α-cristobalite SiO$_{2}$(101) surface with 4.9 single silanol groups per nm², O atom (in C6H19GaHfN3O2; bonded to H and Ga; accepting an H bond from O) of the adsorbed product of the step Ga-O-H* + Hf(NMe2)4 → Ga-O-Hf(NMe2)3* + HNMe2 (earlier: GaMe3 binds at O-H and loses Me as CH4, then H2O replaces the grafted group's Me with OH, releasing CH4 (twice)), adsorbed at an areal density of 0.61/nm²; HSE06 ΔSCF on r2SCAN+rVV10 geometries (remark: not checked against measurements; the product may have lower forms); core-level O 1s binding-energy shift (relative to O bonded to 2 H in gaseous H2O): -1.98 eV
amorphous mixed oxide of indium, gallium and zinc in the atomic proportions 1:3:2, O atom (neighbours Ga at 1.83 Å (which has 4 O), Ga at 1.85 Å (4 O), Zn at 1.94 Å (5 O); 2.35 Å from the defect) at interstitial H (charge -1; as H on metal; nearest metals Zn at 1.6 Å, In at 2.1 Å, Ga at 2.4 Å, Ga at 3.1 Å and Ga at 3.2 Å); HSE06 ΔSCF on r2SCAN geometries (remark: not checked against measurements; a learned potential made the glass; usually not the lowest form at this charge; includes a lasting rearrangement of the glass; without the cell's charged background, about 0.2 eV higher per unit of positive charge); core-level O 1s binding-energy shift (relative to its element's mean in the defect-free film): -0.29 eV
Si$_{4}$O$_{5}$N$_{2}$/Si(001) interface, O atom (bonded to 2 Si at 1.59 to 1.63 Å with an angle of 154°; 2.6 Å from the defect's centre; 0.4 Å into the amorphous Si4O5N2 from the interface) at interstitial H (charge +1; 1.0 Å into the Si from the interface) in a stack; PBEsol ΔSCF on HSE06 geometries (remark: atoms' shifts narrowly missed their lab check; one small model of the interface); core-level O 1s binding-energy shift (relative to the same atom without the defect): 0.80 eV; initial-state part of the O 1s shift (relative to the same atom without the defect): 0.76 eV; final-state (screening) part of the O 1s shift (relative to the same atom without the defect): 0.04 eV
monoclinic HfO$_{2}$(001) after amination, with bridge-bonded NH$_{2}$ at 3.8 nm⁻² and bridge-bonded OH at 3.8 nm⁻², O atom (in ClMoO2; bonded to Mo) of the adsorbed product of the step N-H* + MoO2Cl2 → N-MoO2Cl* + HCl, adsorbed at an areal density of 0.95/nm²; r2SCAN ΔSCF on r2SCAN+rVV10 geometries (remark: not checked against measurements; the surface is metastable, as it has a lower form; the product may have lower forms); core-level O 1s binding-energy shift (relative to O bonded to Mo in gaseous MoO2Cl2): -3.23 eV; initial-state part of the O 1s shift (relative to O bonded to Mo in gaseous MoO2Cl2): -1.62 eV; final-state (screening) part of the O 1s shift (relative to O bonded to Mo in gaseous MoO2Cl2): -1.61 eV
non-crystalline InGaZnO$_{4}$ formed by cooling at 3 kelvin per picosecond, O atom (of a hydroxyl; neighbours Zn at 2.07 Å (which has 4 O), In at 2.22 Å (6 O), In at 2.29 Å (6 O); H at 0.975 Å; 0.97 Å from the defect) at interstitial H (charge -1; as a hydroxyl; nearest metals Zn at 2.3 Å, Zn at 2.5 Å, In at 2.6 Å, In at 2.6 Å and Ga at 3.0 Å); LAK ΔSCF on r2SCAN geometries (remark: a learned potential made the glass; it may ionize in a larger cell; metals trap two of the electrons, and in HSE06 such forms are almost never as stable as charge +1; without the cell's charged background, about 0.2 eV higher per unit of positive charge); core-level O 1s binding-energy shift (relative to its element's mean in the defect-free film): 2.07 eV
amorphous mixed oxide of indium, gallium and zinc in the atomic proportions 4:2:3, O atom (neighbours Zn at 2.01 Å (which has 5 O), In at 2.11 Å (5 O), In at 2.12 Å (5 O), Ga at 2.15 Å (5 O); 2.77 Å from the defect) at an O vacancy (charge +2; the missing O was bonded to 2 In and 1 Ga; nearest metals In at 2.3 Å, In at 2.3 Å, Ga at 2.4 Å, Zn at 2.6 Å and Zn at 3.4 Å); HSE06 ΔSCF on r2SCAN geometries (remark: not checked against measurements; a learned potential made the glass; without the cell's charged background, about 0.2 eV higher per unit of positive charge); core-level O 1s binding-energy shift (relative to its element's mean in the defect-free film): 0.30 eV
amorphous mixed oxide of indium, gallium and zinc in the atomic proportions 3:1:1, O atom (neighbours In at 2.11 Å (which has 5 O), In at 2.14 Å (6 O), In at 2.18 Å (6 O), In at 2.31 Å (4 O); 2.59 Å from the defect) at an O vacancy (charge 0; the missing O was bonded to 4 In; nearest metals In at 1.9 Å, In at 2.0 Å, In at 2.6 Å, In at 2.6 Å and In at 3.6 Å); r2SCAN ΔSCF (remark: not checked against measurements; a learned potential made the glass); core-level O 1s binding-energy shift (relative to its element's mean in the defect-free film): 0.17 eV
SiO$_{2}$/Si(110) interface, O atom (bonded to 2 Si at 1.63 to 1.67 Å with an angle of 127°; 3.3 Å from the defect's centre; 0.9 Å into the amorphous SiO2 from the interface) at a Si dangling bond (backed by three Si, a centre of the Pb family) (charge 0; spin moment 1 μB; 0.9 Å into the Si from the interface) in a stack; HSE06 ΔSCF (remark: atoms' shifts narrowly missed their lab check; one small model of the interface; the mean of any spin-split line); core-level O 1s binding-energy shift (relative to the mean line inside the amorphous SiO2 without the defect): -1.01 eV
amorphous-phase Ga$_{2}$O$_{3}$, O atom (of a hydroxyl; neighbours Ga at 1.88 Å (which has 4 O), Ga at 1.99 Å (5 O); H at 0.983 Å; 0.98 Å from the defect) at interstitial H (charge +1; as a hydroxyl; nearest metals Ga at 2.4 Å, Ga at 2.5 Å, Ga at 2.7 Å, Ga at 3.1 Å and Ga at 3.3 Å); HSE06 ΔSCF on r2SCAN geometries (remark: a learned potential made the glass; includes a lasting rearrangement of the glass; without the cell's charged background, about 0.2 eV higher per unit of positive charge); core-level O 1s binding-energy shift (relative to its element's mean in the defect-free film): 1.26 eV
amorphous HfO$_{2}$ capped with amorphous La$_{2}$O$_{3}$, O atom (bonded to 3 Hf at 2.04 to 2.21 Å; 5.4 Å into the amorphous HfO2 from the interface) in a stack; r2SCAN ΔSCF on HSE06 geometries (remark: atoms' shifts narrowly missed their lab check; one small model of the interface; includes this model's interface dipole); core-level O 1s binding-energy shift (relative to the mean line inside the amorphous La2O3): 1.08 eV
clean TiN(100), O atom (bonded to H and S, and to Ti of the surface) of intact adsorbed MeSO3H, adsorbed at an areal density of 0.86/nm²; RPBE ΔSCF on r2SCAN+rVV10 geometries (remark: not checked against measurements; at best metastable, as a reacted form is lower); core-level O 1s binding-energy shift (relative to O bonded to H and S in gaseous MeSO3H, after adding the adsorbate-free surface's work function): -2.70 eV
baddeleyite (ZrO$_{2}$), selenium-for-oxygen substitution, charge 0, on the O site with 3 Zr at 2.05 to 2.16 Å, atom: O with 4 Zr at 2.08 to 2.28 Å, 4.4 Å from the defect; HSE06 ΔSCF on r2SCAN geometries (remark: such values missed their lab check); core-level O 1s binding-energy shift (relative to the same site in the perfect crystal): 0.31 eV; core-level O 1s binding-energy shift (relative to the mean over O's sites in the perfect crystal): 0.56 eV
amorphous In$_{3}$GaZn$_{2}$O$_{8}$ capped with amorphous HfO$_{2}$, O atom (bonded to 1 H at 0.96 Å, 1 Zn at 2.14 Å and 2 Hf at 2.15 to 2.76 Å; bonded to the added H; 1.0 Å into the amorphous HfO2 from the interface) at interstitial H (charge +1; 0.2 Å into the amorphous HfO2 from the interface) in a stack; PBEsol ΔSCF on HSE06 geometries (remark: atoms' shifts narrowly missed their lab check; one small model of the interface); core-level O 1s binding-energy shift (relative to the same atom without the defect): 2.21 eV; initial-state part of the O 1s shift (relative to the same atom without the defect): 1.47 eV; final-state (screening) part of the O 1s shift (relative to the same atom without the defect): 0.74 eV
monoclinic HfO2(001) on amorphous SiO2, O atom (bonded to 1 Si at 1.69 Å and 2 Hf at 2.06 to 2.15 Å; 1.9 Å from the defect's centre; 0.2 Å into the monoclinic HfO2 from the interface) at an O vacancy (charge 0; 0.2 Å into the monoclinic HfO2 from the interface) in a stack; r2SCAN ΔSCF on HSE06 geometries (remark: atoms' shifts narrowly missed their lab check; one small model of the interface); core-level O 1s binding-energy shift (relative to the same atom without the defect): -0.14 eV
m-HfO$_{2}$(010) with TiN(001) top and bottom electrodes, O atom (bonded to 2 Hf at 1.95 to 1.97 Å with an angle of 108°; 2.7 Å from the defect's centre; 4.3 Å into the monoclinic HfO2(010) from the electrode's outer plane) at interstitial O (2.1 Å into the monoclinic HfO2(010) from the electrode's outer plane) in a stack; LAK ΔSCF on r2SCAN geometries (remark: atoms' shifts narrowly missed their lab check; one small model of the interface; the stack has a lower, rebuilt form; includes a wider rearrangement of the stack; atoms move off their sites); core-level O 1s binding-energy shift (relative to the same atom without the defect): -0.70 eV
Si2N2O (Cmc21), B on Si's site, charge -1, atom: O with 1 B at 1.48 Å and 1 Si at 1.60 Å, 1.5 Å from the defect; PBEsol ΔSCF on r2SCAN geometries (remark: such values missed their lab check); core-level O 1s binding-energy shift (relative to the perfect crystal): -1.47 eV
hydroxylated hexagonal La2O3(0001), with 10.0 OH per nm², O atom (in CH3O3S; bonded to S, and to 2 La of the surface; accepting an H bond from O) of the adsorbed product of the step OH* + MeSO3H → O3SMe* + H2O, coverage 0.83 per nm²; HSE06 ΔSCF on r2SCAN+rVV10 geometries (remark: its lab check passed, but had no case like this; one of several forms of this termination; the surface is metastable, as it has a lower form; the substrate's O line converged slowly; the product may have lower forms; a little less sure, as it converged slowly); core-level O 1s binding-energy shift (relative to the substrate's own line): 4.13 eV
amorphous oxide of In and Ga in the atomic ratio 1:1, hydroxyl's O at interstitial H (charge +1); HSE06 ΔSCF on r2SCAN geometries (remark: a learned potential made the glass; without the cell's charged background, about 0.2 eV higher per unit of positive charge; some sites include a lasting rearrangement of the glass); core-level O 1s binding-energy shift (relative to its element's mean in the defect-free film, mean over the 4 sites where it's bonded to 1 In and 1 Ga): 1.09 eV
amorphous mixed oxide of indium, gallium and zinc in the atomic proportions 3:2:1, O atom (neighbours Ga at 1.92 Å (which has 5 O), In at 2.09 Å (5 O), In at 2.16 Å (6 O), In at 2.47 Å (5 O); 3.69 Å from the defect) at an O vacancy (charge +2; the missing O was bonded to 2 In and 2 Ga; nearest metals In at 2.2 Å, Ga at 2.2 Å, Ga at 2.3 Å, In at 2.4 Å and In at 3.0 Å); HSE06 ΔSCF on r2SCAN geometries (remark: not checked against measurements; a learned potential made the glass; includes a lasting rearrangement of the glass; without the cell's charged background, about 0.2 eV higher per unit of positive charge); core-level O 1s binding-energy shift (relative to its element's mean in the defect-free film): -0.32 eV
clean (0001) face of Al$_{2}$O$_{3}$ in the alpha phase, O atom (bonded to H and C, and to Al of the surface; donating an H bond to O) of intact adsorbed acetylacetone (enol), adsorbed at an areal density of 0.73/nm²; PBEsol ΔSCF on r2SCAN+rVV10 geometries (remark: not checked against measurements; at best metastable, as a reacted form is lower); core-level O 1s binding-energy shift (relative to O bonded to H and C in gaseous Hacac): 1.44 eV
amorphous mixed oxide of indium, gallium and zinc in the atomic proportions 4:1:1, O atom (of a hydroxyl; neighbours Zn at 2.05 Å (which has 4 O), In at 2.16 Å (6 O), In at 2.16 Å (6 O); H at 1.015 Å; 1.01 Å from the defect) at interstitial H (charge +1; as a hydroxyl; nearest metals Zn at 2.2 Å, Zn at 2.3 Å, In at 2.7 Å, In at 2.7 Å and In at 2.8 Å); r2SCAN ΔSCF (remark: a learned potential made the glass; includes a lasting rearrangement of the glass; without the cell's charged background, about 0.2 eV higher per unit of positive charge); core-level O 1s binding-energy shift (relative to its element's mean in the defect-free film): 1.22 eV